K3In2Te4 (P1, No. 1) by r2SCANh -> net magnetization 0.00 μ_B/atom
Li4Ir (P4/mcc, No. 124) by r2SCAN+rVV10 -> net magnetization 0.00 μ_B/atom